Computed values

With PET-OMat-S (machine-learned potential), we obtain for Ni6PtMn (No. 123) a bulk modulus K of 183 GPa.

Calculations on Al2Ga6P7As (No. 156) with GFN1-xTB (tight binding) yield a bulk modulus K of 68 GPa.